PW6B95-D3(BJ)//ωB97X-D3(BJ) predicts that the vapor-phase oxidative addition (OA) step Ir(CH2CHCH2)(CO)3 + SiH2Cl2 → Ir(CH2CHCH2)(SiH2Cl)Cl(CO)3 (remark: the same calculation in ωB97M-V missed its lab check on activation energies) has a ΔH‡ (298 K, singlet path, vs. separated reactants) of 110.6 kJ/mol. ωB97M-V//PBE0-D3(BJ) predicts that the gas-phase reaction InMe2(OiPr) → InMe2(OH) + propene (remark: not checked against measurements) has a ΔH‡ (298 K), one step of 250.3 kJ/mol, a single-step barrier height in Gibbs free energy at 298 K and 1 bar of 248 kJ/mol, a single-step barrier height in Gibbs free energy at 500 K and 1 bar of 247 kJ/mol and a single-step barrier height in Gibbs free energy at 700 K and 1 bar of 245 kJ/mol. r2SCAN-D4//PBE0-D3(BJ) gives the gas-phase reaction GeCl3(NHiPr) → GeCl3(NH2) + propene (remark: not checked against measurements) a ΔH‡ (298 K), one step of 254.1 kJ/mol. PBE0-D3(BJ) predicts that the gas-phase reaction Be(NEt2)2 → BeH(NEt2) + EtN=CHMe (remark: not checked against measurements; the saddle lies below the separated products) has a ΔH‡ (298 K), one step of 159.2 kJ/mol and a one-step activation entropy at 298 K and 1 bar of -15 J/(mol K). RPBE//ωB97M-V gives the gas-phase reaction SiI(CH3)3 → Si(CH2)(CH3)2 + HI (remark: the same calculation in ωB97M-V missed its lab check on main-group barriers; the saddle lies below the separated products) an enthalpy of activation at 298 K for a single step of 252.7 kJ/mol. ωB97M-V//PBE0-D3(BJ) predicts that the gas-phase reaction Hf(CH3O)(MeCp)2(CH3) → Hf(cyclo[C(CH2)CHCHCHCH])(MeCp)(CH3) + CH3OH (remark: this method missed its lab check on main-group barriers; the saddle lies below the separated products) has an enthalpy of activation at 298 K for a single step of 200.1 kJ/mol. PBE0-D3(BJ) gives the gas-phase reaction AsH2(tBu) → AsH + isobutane (remark: not checked against measurements; the products need a change of spin) a ΔH‡ (298 K), one step of 198.0 kJ/mol and a one-step activation entropy at 298 K and 1 bar of 5 J/(mol K). r2SCAN-D4//PBE0-D3(BJ) gives the gas-phase reaction Ge(NEtMe)2 → GeH(NEtMe) + MeN=CHMe (remark: not checked against measurements) a ΔH‡ (298 K), one step of 133.2 kJ/mol. ωB97M(2)//PBE0-D3(BJ) gives the gas-phase reaction GeH4 + H2S → GeH3(SH) + H2 (remark: not checked against measurements; the barrier from the reactants' complex may be much higher) a one-step enthalpic barrier at 298 K, measured from the isolated reactants of 235.6 kJ/mol. ωB97M-V//PBE0-D3(BJ) predicts that the gas-phase reaction GeEt2 → GeHEt + C2H4 (remark: not checked against measurements; the saddle lies below the separated products) has a ΔH‡ (298 K), one step of 73.8 kJ/mol, a single-step barrier height in Gibbs free energy at 298 K and 1 bar of 78 kJ/mol, a single-step barrier height in Gibbs free energy at 500 K and 1 bar of 79 kJ/mol and a single-step barrier height in Gibbs free energy at 700 K and 1 bar of 81 kJ/mol. PW6B95-D3(BJ)//ωB97X-D3(BJ) gives the formation of MoO2F and CH3F from MoO2F2 and CH3 via gas-phase abstraction (remark: the same calculation in ωB97M-V missed its lab check on activation energies) a H(TS) − H(separated reactants) at 298 K on the doublet (S = 1/2) surface of 84.4 kJ/mol. r2SCAN-D4//ωB97X-D3(BJ) predicts that the gas-phase reaction H2O + cyclo[CH2SiH2CH2SiH2] → CH3SiH2CH2SiH2OH (second reactant: a molecular model of a carbosilane ring of two Si; surface modeled: a low-k organosilicate) (remark: not checked against measurements) has a ΔH‡ (298 K, singlet path, vs. separated reactants) of 115.5 kJ/mol. PW6B95-D3(BJ)//ωB97X-D3(BJ) gives the gas-phase oxidative addition Ir(MeCp) + HI → IrH(MeCp)I (remark: the same calculation in ωB97M-V missed its lab check on activation energies; strong spin-orbit coupling is left out) a TS enthalpy relative to isolated reactants (triplet surface, T = 298 K) of -103.3 kJ/mol. PW6B95-D3(BJ)//ωB97X-D3(BJ) predicts that the gas-phase reaction MoF6 + cyclo[CH2SiH2CH2SiH2] → Mo(CH2SiH2CH2SiH2F)F5 (second reactant: a molecular model of a carbosilane ring of two Si; surface modeled: a low-k organosilicate) (remark: not checked against measurements) has a ΔH‡ (298 K, singlet path, vs. separated reactants) of 110.3 kJ/mol. PBE0-D3(BJ) gives the gas-phase reaction ZnH(iPr) → ZnH2 + propene (remark: not checked against measurements) a ΔH‡ (298 K), one step of 179.1 kJ/mol and a one-step activation entropy at 298 K and 1 bar of 0 J/(mol K). CCSD(T)//PBE0-D3(BJ) predicts that the gas-phase reaction Hf(OMe)3(OEt) → Hf(OH)(OMe)3 + C2H4 (remark: not checked against measurements) has a ΔH‡ (298 K), one step of 279.6 kJ/mol. rev-vdW-DF2//PBE0-D3(BJ) gives the gas-phase reaction CH3NCHC(CH2)OH → CH3NCHCCH + H2O (remark: the same calculation in ωB97M-V missed its lab check on main-group barriers) an enthalpy of activation at 298 K for a single step of 324.1 kJ/mol. RPBE//PBE0-D3(BJ) gives the gas-phase reaction Nb(N(CH3)2)5 → Nb(CH3NCH2)(N(CH3)2)3 + HN(CH3)2 (remark: the same calculation in ωB97M-V missed its lab check on main-group barriers) an enthalpy of activation at 298 K for a single step of 111.4 kJ/mol. PBE0-D3(BJ) gives the gas-phase reaction InMe2(OiPr) + NH3 → InMe2(NH2) + iPrOH (remark: not checked against measurements; the saddle lies below the separated products; the reactants first form a complex; the barrier from the reactants' complex may be much higher) a one-step enthalpic barrier at 298 K, measured from the isolated reactants of -38.9 kJ/mol and an entropy change from separated reactants to the transition state of one step (298 K, 1 bar) of -164 J/(mol K). PBE0-D3(BJ) gives the gas-phase reaction SiCl3(NEtMe) → SiCl3(NHMe) + C2H4 (remark: not checked against measurements) a ΔH‡ (298 K), one step of 297.0 kJ/mol and a one-step activation entropy at 298 K and 1 bar of 1 J/(mol K). r2SCAN-D4//ωB97X-D3(BJ) gives the gas-phase reaction MoO2Br2 + SiH3OH → MoO2(OSiH3)Br + HBr (second reactant: a molecular model of a lone silanol, in its smallest model; surface modeled: silica) (remark: not checked against measurements) a ΔH‡ (298 K, singlet path, vs. separated reactants) of 27.9 kJ/mol. r2SCAN-D4//PBE0-D3(BJ) gives the gas-phase reaction MoO2F2 + SiH4 → MoO2HF + SiH3F (remark: not checked against measurements) a one-step enthalpic barrier at 298 K, measured from the isolated reactants of 65.8 kJ/mol. rev-vdW-DF2//PBE0-D3(BJ) gives the gas-phase reaction Ir(acac)3 → Ir(acac)2(CH3) + CH3C(O)CHCO (acac: acetylacetonate) (remark: the same calculation in ωB97M-V missed its lab check on main-group barriers; a bond opens before this saddle, over an unknown barrier) an enthalpy of activation at 298 K for a single step of 334.8 kJ/mol. CCSD(T)//PBE0-D3(BJ) predicts that the gas-phase reaction SnH3(OtBu) → SnH3(OH) + Me2C=CH2 (remark: not checked against measurements) has a ΔH‡ (298 K), one step of 248.5 kJ/mol. PBE0-D3(BJ)//ωB97X-D3(BJ) gives the gas-phase silylation MoH2Cp2 + Si2H6 → MoH(SiH3)Cp2 + SiH4 (remark: not checked against measurements; a lower saddle may exist) a ΔH‡ (298 K, singlet path, vs. separated reactants) of 155.6 kJ/mol. ωB97M-V//ωB97X-D3(BJ) predicts that the gas-phase reaction HfI4 + Si(OH)3(Si(OH)3) → Hf(Si(OH)3)I3 + SiI(OH)3 (second reactant: a molecular model of an oxygen vacancy, which is an Si-Si bond; surface modeled: silica) (remark: not checked against measurements; the saddle lies below the separated products; another of the model's groups binds in the highest saddle, which may lie too low) has a ΔH‡ (298 K, singlet path, vs. separated reactants) of 43.7 kJ/mol. r2SCAN-D4//PBE0-D3(BJ) gives the gas-phase reaction Hf(NMe2)4 + NH3 → Hf(NH2)(NMe2)3 + HNMe2 (remark: not checked against measurements; the saddle lies below the separated products; the barrier from the reactants' complex may be much higher) a one-step enthalpic barrier at 298 K, measured from the isolated reactants of 3.7 kJ/mol. ωB97M-V//PBE0-D3(BJ) predicts that the gas-phase reaction Al(C2H5)2(dmap) → Al(CH3N(CH2)CH2CH(CH3)O)(C2H5) + C2H6 (dmap: 1-dimethylamino-2-propoxide) (remark: this method missed its lab check on main-group barriers) has an enthalpy of activation at 298 K for a single step of 230.3 kJ/mol. r2SCAN-D4//ωB97X-D3(BJ) (ωB97X-V for some structures) predicts that the gas-phase reaction MoOF4 + HOSiH2OSiH2OH → Mo(OSiH2OSiH2OH)(OH)F4 (second reactant: a molecular model of a pair of neighbouring silanols; surface modeled: silica) (remark: not checked against measurements; a proton relay through the neighboring OH wasn't searched, and can be far lower) has a ΔH‡ (298 K, singlet path, vs. separated reactants) of 54.3 kJ/mol. ωB97M-V//PBE0-D3(BJ) predicts that the gas-phase reaction ReO3Et → ReO3H + C2H4 (remark: not checked against measurements) has a ΔH‡ (298 K), one step of 263.6 kJ/mol, a single-step barrier height in Gibbs free energy at 298 K and 1 bar of 268 kJ/mol, a single-step barrier height in Gibbs free energy at 500 K and 1 bar of 271 kJ/mol and a single-step barrier height in Gibbs free energy at 700 K and 1 bar of 275 kJ/mol. optB88-vdW//PBE0-D3(BJ) predicts that the gas-phase reaction cyclo[C(CH2CH3)(SiCl3)CHCHCHCH] → cyclo[C(CHCH3)CHCHCHCH] + SiHCl3 (remark: the same calculation in ωB97M-V missed its lab check on main-group barriers) has an enthalpy of activation at 298 K for a single step of 274.8 kJ/mol. ωB97M-V//ωB97X-D3(BJ) predicts that the gas-phase reaction Mo(MeCp)(CO)(NO) + B(OH)(OSiH3)2 → MoH(OB(OSiH3)2)(MeCp)(CO)(NO) (second reactant: a molecular model of boron's hydroxyl; surface modeled: silica) (remark: not checked against measurements) has a ΔH‡ (298 K, singlet path, vs. separated reactants) of -7.0 kJ/mol.